At the DFT-PBEsol level, CdHgZn6Se8 (space group P3m1) shows a bulk modulus of 60 GPa.
At the PET-MAD-S 1.6 (machine-learned potential) level, potassium yttrium tetrafluoride (KYF4) (space group P4/mmm) shows a bulk modulus of 71 GPa.
At the HSEsol level, MgPd2Ag3 (space group P6/mmm) shows a bulk modulus of 105 GPa.
At the DFT-PBEsol level, MgTaRh2 (space group P4/mmm) shows a bulk modulus of 137 GPa.
According to DFT-PBEsol, IrNiGe2 (space group Pmc21) has a bulk modulus of 173 GPa.
At the PET-MAD-S 1.6 (machine-learned potential) level, Ca8Cu3Ag (space group P422) shows a bulk modulus of 30 GPa.
According to PET-MAD-S 1.6 (machine-learned potential), SrPtO3 (space group P63mc) has a bulk modulus of 77 GPa.
According to DFT (r2SCAN), Sr2AgCuSe4 (space group C2/m) has a bulk modulus of 42 GPa.
At the SevenNet-l3i5 (machine-learned potential) level, CaYSe2 (space group R-3m) shows a bulk modulus of 56 GPa.
At the hybrid DFT (HSE06) level, CdZn3SeTeS2 (space group Pmm2) shows a bulk modulus of 60 GPa.
According to MACE-MPA-0 (machine-learned potential), Zr3C (space group Immm) has a bulk modulus of 103 GPa.
At the hybrid DFT (HSE06) level, TiAg2 (space group P4/nmm) shows a bulk modulus of 98 GPa.
According to DFT (r2SCAN), Fe2Pd (space group Fd-3m) has a bulk modulus of 172 GPa.
According to PET-OMat-S (machine-learned potential), Sc3Sb2Se (space group P-3m1) has a bulk modulus of 68 GPa.
According to DFT-PBEsol, strontium aluminum tantalate (Sr2AlTaO6) (space group P4/mmm) has a bulk modulus of 181 GPa.
According to DFT-PBEsol, YScCTe (space group P63mc) has a bulk modulus of 100 GPa.
At the HSE06+D3(BJ) level, Sb2Se (space group P4/nmm) shows a bulk modulus of 42 GPa.
At the MACE-MPA-0 (machine-learned potential) level, Na2TlPBr6 (space group R-3) shows a bulk modulus of 11 GPa.
According to DFT (r2SCAN), LaIr2Ga2 (space group I4/mmm) has a bulk modulus of 127 GPa.
At the hybrid DFT (HSE06) level, Li2MgGa (space group Fm-3m) shows a bulk modulus of 34 GPa.
At the DFT-PBEsol level, Rb2NaLiS2 (space group P-4m2) shows a bulk modulus of 26 GPa.
According to hybrid DFT (HSE06), Ti2NbPd (space group Fm-3m) has a bulk modulus of 161 GPa.
At the DFT-PBEsol level, potassium tetrachloropalladate(II) (K2PdCl4) (space group P4/mmm) shows a bulk modulus of 14 GPa.
According to DFT-PBEsol, Zr3ScCd4 (space group I4mm) has a bulk modulus of 85 GPa.
According to MACE-MPA-0 (machine-learned potential), Co2Cu5Ni (space group P2/m) has a bulk modulus of 149 GPa.
According to DFT-PBEsol, Sc2RhSn (space group P4/mmm) has a bulk modulus of 100 GPa.
According to DFT-PBEsol, KLiCdTe2 (space group P3m1) has a bulk modulus of 24 GPa.
According to DFT-PBEsol, Co2PdAl3 (space group P4/mmm) has a bulk modulus of 185 GPa.
At the PET-MAD-S 1.6 (machine-learned potential) level, Hf2ZrVN4 (space group P-6m2) shows a bulk modulus of 255 GPa.
At the DFT-PBEsol level, inverse perovskite La3InN shows a bulk modulus of 72 GPa.
According to PBE0-1/3, SrSnTeO6 (space group P312) has a bulk modulus of 103 GPa.
According to DFT-PBEsol, MgCd2Zn2Se5 (space group Imm2) has a bulk modulus of 56 GPa.